Within PBE+D3(BJ), cristobalite-type BAsO4 (I-4) (-1.5% biaxial strain in the (001) plane) is found to have a strain-induced change in total energy of 0.986 meV per atom and a ⟨σ∥⟩ (tension positive) of -0.912 GPa.
Ru2CoNiSi8 (Cm) (-1% uniaxial strain along [010]) was studied in PET-OMat-S (machine-learned potential), where its strain-induced change in total energy equals 0.673 meV per atom and its uniaxial normal stress (compression negative) equals -1.538 GPa.
K2SeBr6 (Fm-3m) (-0.5% uniaxial strain along [110]) was studied in PET-OMat-S (machine-learned potential), where its strain-induced change in total energy equals 0.042 meV per atom and its uniaxial normal stress (compression negative) equals -0.073 GPa.
trigonal Te (P3121) (-3% biaxial strain in the (0001) plane) was studied in PBE+D3(BJ), where its strain-induced change in total energy equals 9.051 meV per atom and its ⟨σ∥⟩ (tension positive) equals -1.629 GPa.
An isolated sheet of ordered W0.5Mo0.5S2 (+3% biaxial strain in its plane) was studied in SevenNet-l3i5 (machine-learned potential), where its strain-induced change in total energy equals 25.68 meV per atom and its mean in-plane stress (σxx + σyy)/2 (negative in compression) equals 4.409 N/m.
Ge2As2Te5 (P-3m1) (-3% biaxial strain in the (0001) plane, other dimensions held) was studied in rev-vdW-DF2, where its strain-induced change in total energy equals 20.10 meV per atom and its ⟨σ∥⟩ (tension positive) equals -4.007 GPa.
Within PET-MAD-S 1.6 (machine-learned potential), InGaBi2 (R3m) (+0.8% biaxial strain in the (0001) plane) is found to have a strain-induced change in total energy of 1.091 meV per atom and a ⟨σ∥⟩ (tension positive) of 0.613 GPa.
ZnHgSeTe (Pmm2) (-0.5% biaxial strain in the (100) plane) was studied in GGA-PBE, where its strain-induced change in total energy equals 0.420 meV per atom and its ⟨σ∥⟩ (tension positive) equals -0.389 GPa.
Within GGA-PBEsol, ordered In0.6Ga0.4Sb (R3m) (-1.5% biaxial strain in the (0001) plane) is found to have a strain-induced change in total energy of 4.462 meV per atom and a ⟨σ∥⟩ (tension positive) of -1.488 GPa.
Within PET-MAD-S 1.6 (machine-learned potential), ordered Au3Sn0.5Ge0.5 (Pmm2) (-2.4% biaxial strain in the (001) plane, other dimensions held) (remark: doubtful: it relaxed to a cell whose proportions differ from the given one's by over 8%) is found to have a strain-induced change in total energy of 19.21 meV per atom and a ⟨σ∥⟩ (tension positive) of -7.380 GPa.
beta-Si3N4 (P63/m) (+1.2% biaxial strain in the (0001) plane) was studied in non-SCC DFTB (tight binding), where its strain-induced change in total energy equals 5.707 meV per atom and its ⟨σ∥⟩ (tension positive) equals 7.152 GPa.
Within SevenNet-l3i5 (machine-learned potential), ZrWC2 (P-6m2) (+1.2% biaxial strain in the (0001) plane) is found to have a strain-induced change in total energy of 5.345 meV per atom and a ⟨σ∥⟩ (tension positive) of 5.761 GPa.
ScIn2N3 (Cmc21) (+0.5% uniaxial strain along [001]) was studied in GGA-PBE, where its strain-induced change in total energy equals 0.108 meV per atom and its uniaxial normal stress (compression negative) equals 0.613 GPa.
Within GGA-PBE, Nb2MnCoSb2 (R3m) (+1.5% uniaxial strain along [11-20]) is found to have a strain-induced change in total energy of 2.231 meV per atom and a uniaxial normal stress (compression negative) of 2.748 GPa.
In3NP2 (Pm) (-2.4% biaxial strain in the (001) plane, other dimensions held) was studied in GGA-PBEsol, where its strain-induced change in total energy equals 15.84 meV per atom and its ⟨σ∥⟩ (tension positive) equals -5.004 GPa.
Within PET-OMat-S (machine-learned potential), wurtzite BeTe (+1.5% uniaxial strain along [11-20], other dimensions held) is found to have a strain-induced change in total energy of 1.738 meV per atom and a uniaxial normal stress (compression negative) of 1.594 GPa.